1. gaseous Ir(CO)(CNMe), name: carbonyl(methyl isocyanide)iridium: ωB97M-V//ωB97X-D3(BJ) Ir 5d character of the excess-electron orbital in the relaxed anion 73 %, Ir 6s character of the excess-electron orbital in the relaxed anion 24 %, r_rms (added-electron orbital, anion at its optimized geometry) 1.4 angstrom
2. gaseous IrH2F, name: fluorodihydridoiridium: ωB97M-V//ωB97X-D3(BJ) Ir 5d character of the excess-electron orbital in the relaxed anion 66 %, Ir 6s character of the excess-electron orbital in the relaxed anion 29 %, r_rms (added-electron orbital, anion at its optimized geometry) 1.4 angstrom
3. gaseous Ir(C2H4)(CO), name: carbonyl(ethylene)iridium: ωB97M-V//ωB97X-D3(BJ) Ir 5d character of the excess-electron orbital in the relaxed anion 71 %, Ir 6s character of the excess-electron orbital in the relaxed anion 24 %, r_rms (added-electron orbital, anion at its optimized geometry) 1.4 angstrom
4. gaseous Ir(PMe3), name: (trimethylphosphine)iridium: ωB97M-V//ωB97X-D3(BJ) (remark: a ground state's spin is unsure; more diffuse functions might bind the anion more; the ion is at best metastable) Ir 5d character of the excess-electron orbital in the relaxed anion 98 %, r_rms (added-electron orbital, anion at its optimized geometry) 1.2 angstrom
5. gaseous IrCl(NH2), name: amidochloroiridium: ωB97M-V//ωB97X-D3(BJ) Ir 5d character of the excess-electron orbital in the relaxed anion 86 %, Cl 3p character of the excess-electron orbital in the relaxed anion 10 %, r_rms (added-electron orbital, anion at its optimized geometry) 1.4 angstrom
6. gaseous IrMe2, name: dimethyliridium: ωB97M-V//ωB97X-D3(BJ) (remark: a ground state's spin is unsure) Ir 5d character of the excess-electron orbital in the relaxed anion 80 %, Ir 6s character of the excess-electron orbital in the relaxed anion 15 %, r_rms (added-electron orbital, anion at its optimized geometry) 1.4 angstrom